Simulation summary

With r2SCAN+rVV10, we obtain for a freestanding ZrO<sub>2</sub> membrane with (111) faces and 5 cation layers, derived from the polar oIII polymorph (Pca2_1) (polar axis c, with 1 × (NH2⁻ added on the positive face and H⁺ added on the negative face) per 46 Å² cell) (remark: not checked against measurements) a vertical distance from cation layer 1 to cation layer 2, counted from the surface with positive bound charge of 2.982 Å, a vertical distance from cation layer 2 to cation layer 3, counted from the surface with positive bound charge of 2.957 Å, a vertical distance from cation layer 3 to cation layer 4, counted from the surface with positive bound charge of 2.968 Å and a vertical distance from cation layer 4 to cation layer 5, counted from the surface with positive bound charge of 2.954 Å.

With r2SCAN+rVV10, we obtain for a free-standing (100) film of 6 cation layers cut from non-polar orthorhombic (Pbcn) HfO2 (indexed on a 4.9 × 5.7 × 5.2 Å cell, bare) (remark: not checked against measurements) a cation-plane spacing d(1–2), numbered from the outermost plane, mean of top and bottom of 2.433 Å, a cation-plane spacing d(2–3), numbered from the outermost plane, mean of top and bottom of 2.454 Å and a cation-plane spacing d(3–4), numbered from the outermost plane, mean of top and bottom of 2.447 Å.

Calculations on a freestanding Hf<sub>0.5</sub>Zr<sub>0.5</sub>O<sub>2</sub> membrane with (100) faces and 6 cation layers, derived from the polar oIII polymorph (Pca2_1) (polar axis c, Hf and Zr in alternate planes, with 1 × (O added as a peroxide) on each face per 26 Å² cell) with r2SCAN+rVV10 (remark: not checked against measurements) yield a vertical distance from cation layer 1 to cation layer 2, counted from the surface with positive bound charge of 2.626 Å, a vertical distance from cation layer 2 to cation layer 3, counted from the surface with positive bound charge of 2.643 Å, a vertical distance from cation layer 3 to cation layer 4, counted from the surface with positive bound charge of 2.636 Å, a vertical distance from cation layer 4 to cation layer 5, counted from the surface with positive bound charge of 2.643 Å and a vertical distance from cation layer 5 to cation layer 6, counted from the surface with positive bound charge of 2.639 Å.